hexagonal ZrB₂ (P6/mmm), migration of the Cl interstitial, in the fastest direction, along [001]
functional: r²SCAN + harmonic transition-state theory
remark: not checked against measurements; most of the impurity would be trapped at vacancies, so a measured diffusivity would be lower
common logarithm of the diffusion constant in m² s⁻¹ at 100 °C: -21.6
common logarithm of the diffusion constant in m² s⁻¹ at 400 °C: -14.8
common logarithm of the diffusion constant in m² s⁻¹ at 800 °C: -11.7
activation energy for diffusion from the Arrhenius slope at 400 °C: 1.12 eV
log10 of the diffusion pre-exponential factor D0 (m²/s) at 400 °C: -6.4

cubic AlSb (F-43m), silicon on the aluminum sublattice at the Sb-core 30° Shockley partial dislocation, Burgers vector 1/6⟨112⟩, line along ⟨110⟩, glide plane (111), core structure: glide set, with its core atoms paired along the line, one defect per 17.5 Å of line
functional: DFT (r2SCAN)
remark: not checked against measurements
Fermi level above the bulk VBM at which the defect in the bulk changes between charge states +1 and 0: 1.23 eV
Fermi level above the bulk VBM at which the defect in the bulk changes between charge states 0 and -1: 1.39 eV

C (Fd-3m), Ni on C's site, charge -1, spin 3/2, about Td symmetry, nucleus: Ni with 4 C at 1.77 Å, part of the defect and with the most spin
functional: r²SCAN on HSE06 geometries
remark: not checked against measurements
CQ(⁶¹Ni): 0.00 MHz

silver interstitial in amorphous TiB₂, relaxed from the largest voids, mean over sites
functional: DFT (r2SCAN)
remark: a learned potential made the glass
net atomic charge of Ag from Bader analysis, saddle point of the easiest hop: -0.39 e
QTAIM atomic volume of Ag at the saddle point of the hop with the smallest migration barrier: 16.8 Å3
atomic magnetic moment of Ag at the saddle of the minimum-barrier hop: 0 μ_B
dNN(Ag) at the saddle point of the lowest-barrier hop: 2.10 angstrom

clean (0001) surface of β-Si₃N₄, surface Si atom (bonded to 3 N, and to N of the adsorbate; 0.2 Å below the adsorbate-free surface's top heavy atom; one of 3 alike) beside intact adsorbed Zr(NMe2)4, coverage 0.67 per nm²
functional: PBEsol ΔSCF on r²SCAN+rVV10 geometries
remark: its lab check passed, but had no case like this; the surface is metastable, as it has a lower form; partly dissociated, with a bond stretched by over 18%
Si 2p3/2 core ionization energy (relative to the vacuum level of the surface with no adsorbate, calibrated using one experimental peak): 106.96 eV
Si 2p3/2 binding energy shift relative to the substrate peak: 0.23 eV

InSb-I, interstitial Pt
functional: hybrid DFT (HSE06)
remark: this charge state isn't settled
dNN(Pt–Sb) at q = +1: 2.71 angstrom

interstitial B atom at the MoSi₂(110) (tetragonal) / Ti(0001) coincidence heterointerface, one solute atom per 0.71 nm², matched at 4:9 surface cells, rotated by 0.1°, Ti strained by 2.8% and 2.5%
functional: DFT (PBEsol)
remark: not checked against measurements; an idealized interface, with no sites tried inside the Ti; a lower, rearranged form isn't counted
lowest segregation energy relative to an interstitial site in bulk MoSi₂ (negative = favored): -2.14 eV

amorphous ternary oxide containing indium and gallium in a mole ratio of 2 to 1, In atom (bonded to 5 O; 3.53 Å from the defect) at an O vacancy (charge +2; the missing O was bonded to 1 In and 2 Ga; nearest metals Ga at 2.1 Å, Ga at 2.2 Å, In at 2.3 Å, Ga at 3.2 Å and In at 3.5 Å)
functional: DFT (r2SCAN)
remark: not checked against measurements; a learned potential made the glass; without the cell's charged background, about 0.2 eV higher per unit of positive charge; with the core hole its sign may differ
initial-state In 1s core-level binding energy shift relative to the In average in the defect-free film: -0.17 eV
In 1s binding energy shift in the initial-state approximation, relative to the same atom without the defect: 0.21 eV

monoclinic InGaZnO₄ (P2/m), O–W complex (Oᵢ–W_In), with its cations ordered, on the In site with 6 O neighbours at a mean 2.19 Å, net spin 0 μB at charge +3 and 1 μB at charge +2, in a metastable form at charge +3
functional: HISS
remark: a lower electronic state was found; one charge is never the lowest (negative U); such values missed their lab check
vertical PL energy, conduction band electron captured by the defect at q = +3: 0.51 eV
vertical photoionisation energy for hole release from charge state +3: 3.54 eV

zinc-blende GaAs (F-43m), Na on Ga's site, net spin 1 μB at charge -1 and 0 μB at charge -2
functional: DD-r²SCAN
remark: such values missed their lab check
vertical PL energy, conduction band electron captured by the defect at q = -1: 0.59 eV
vertical photoionisation energy for hole release from charge state -1: 0.76 eV

t-HfO₂, Ni at the Hf position
functional: r²SCAN with HSE06 band edges
remark: less sure for a partly filled d or f shell; the host's gap may be too narrow; this method missed its lab check
E(5+/4+) - E_VBM: 1.43 eV
E_CBM - E(5+/4+): 4.93 eV
E(4+/-) - E_VBM: 1.59 eV
E_CBM - E(4+/-): 4.78 eV
E(-/2-) - E_VBM: 2.10 eV
E_CBM - E(-/2-): 4.27 eV

the reaction CoCp2(g) + SiCl4(g) + 3 H2(g) → CoSi(s) + 2 CpH(g) + 4 HCl(g)
functional: ωB97M-V with measured sublimation enthalpies and rev-vdW-DF2's formation energy of the solid
remark: this method missed its lab check
reaction enthalpy ΔH at T = 298 K: 1.07 eV

alpha-quartz SiO₂, K–C complex (Kᵢ–C_Si), charge 0, spin 1/2, about C1 symmetry, nucleus: Si with 4 O at 1.59 to 1.64 Å, 2.74 Å from the atom with the most spin
functional: hybrid DFT (HSE06)
remark: the isotropic part lacks core polarization
²⁹Si isotropic hyperfine coupling constant: -10.8 MHz
anisotropic ²⁹Si hyperfine constant b (A∥ = a + 2b): -1.67 MHz

reaction NiCp(NO)* → Ni(cyclo[CCHCHCHCH])(NO)* + H* on Ni-terminated δ-Ni2Si(100) (axes b < a < c) precovered with 15.3 Si per nm², 1.05 nm² cell
functional: harmonic transition-state theory on optB88-vdW//rev-vdW-DF2
remark: the same calculation in rev-vdW-DF2 missed its lab check on clean surfaces' barriers; a lower path, on which other bonds change too, may exist
log10 k_fwd (s⁻¹) at 200 °C: -11.2
log10 k_fwd (s⁻¹) at 300 °C: -7.1
log10 k_fwd (s⁻¹) at 400 °C: -4.1
log10 of the reactive sticking probability at 300 °C: -1.3

reactant complex of the gas-phase ligand exchange RhCl3 + Al(N(CH3)2)3 → Rh(N(CH3)2)Cl2 + Al(N(CH3)2)2Cl, singlet
functional: PW6B95-D3(BJ)//ωB97X-D3(BJ)
remark: not checked against measurements; a ground state's spin is unsure
ΔH(298 K) relative to separated reactants: -145.2 kJ mol⁻¹

alpha-Al₂O₃, Na at the Al position, net spin 1 μB at charge -1 and 0 μB at charge -2
functional: DFT (r2SCAN)
remark: less sure for a partly filled level; such values missed their lab check
PL FWHM (0 K, electron capture, initial charge -1): 0.59 eV

wurtzite AlN (P6₃mc), Zr–B complex (Zr_Al–B_Al), charge +1, C1 symmetry, atom: the defect's B, with 4 N as neighbours
functional: DFT (r2SCAN)
remark: the structure may be metastable in r2SCAN; the defect has a further local mode, which wasn't calculated
single-atom spring constant k_max along the stiffest direction with all other atoms clamped: 17.4 eV/Å²
intermediate principal value of the onsite force-constant tensor Φii (all other atoms clamped): 15.4 eV/Å²
on-site IFC (softest axis, other atoms fixed): 13.4 eV/Å²

wurtzite BeO, interstitial Ca, in the lowest form on its migration path
functional: DFT (r2SCAN)
remark: depends on the cell's size; not checked against measurements
lowest principal value of the force dipole tensor at defect charge q = +2, Fermi level at the top of the valence band (positive when it dilates the crystal): 27.8 eV
middle of the three eigenvalues of the elastic dipole P, charge state q = +2, Fermi level pinned at the VBM, P > 0 for expansion: 30.0 eV
elastic dipole tensor, max. principal value (q = +2, EF at VBM, > 0 for expansion): 41.5 eV

bare monoclinic ZrO2(-111), O atom (bonded to C, and to Zr of the surface; O-C 1.16 Å, O-surface Zr 2.49 Å; one of 2 alike) of intact adsorbed dicobalt hexacarbonyl tert-butylacetylene, coverage 0.75 per nm²
functional: HSE06 ΔSCF on r²SCAN+rVV10 geometries
remark: its lab check passed, but had no case like this; at best metastable, as a reacted form is lower; less sure, as electrons probably drifted into a level that the hole pulls down
O 1s core ionization energy (relative to the vacuum level of the surface with no adsorbate, calibrated using one experimental peak): 538.21 eV
O 1s binding energy shift relative to the substrate peak: 3.03 eV

pristine Mo(110), band of the antisymmetric deformation of CH3 bonded to two Mo and Pt (mixed with the antisymmetric deformation of CH3 bonded to Pt; the higher in wavenumber of 2 such; one mode per cell) at the reacting site after the step Pt(MeCp)Me3 → Pt(MeCp)Me2* + Me*, 1.1 nm² cell
functional: r²SCAN+rVV10
remark: such values missed their lab check in r2SCAN+rVV10; other bonds also changed, which the equation doesn't show; the product may have lower forms
harmonic vibrational wavenumber ν̃: 1447 cm^-1
harmonic frequency of the deuterated isotopologue (D replacing H): 1044 cm^-1

tetragonal Pt₂Si (I4/mmm), freestanding (101) thin film (t = 2.96 nm), 27 atomic layers, both faces Pt-terminated and cut 0.82 Å above the next Si layer
functional: DFT (r2SCAN)
density of states at the Fermi level: 0.253 states/(eV atom)

SiH₂I₂ adsorbed on Si-terminated CoSi₂(111) carrying 3.4 preadsorbed C2H5C5H4 per nm², 1.49 nm² cell
functional: optB88-vdW//rev-vdW-DF2
remark: the same calculation in rev-vdW-DF2 missed its lab check on clean surfaces; the layer has a lower arrangement that the search missed
energy of adsorption (negative = exothermic): -0.66 eV

antipolar orthorhombic (Pbca) ZrO2 with La on 3.12% of the cation sites, Sc on 3.12% of the cation sites and compensating vacancies on 1.56% of the O sites, stress-free, one quasi-random Zr30LaScO63 cell
functional: DFT (r2SCAN)
remark: not checked against measurements
energy relative to the polar orthorhombic Pca2_1 phase: -9.4 meV per formula unit

orthorhombic Mo₂C (Pbcn), ζ-Fe2N-type structure, axes a < c < b, in shear on (010) along [001], other stresses relaxed
functional: DFT (PBEsol)
true stress in shear at 20.1% strain: 20.5 GPa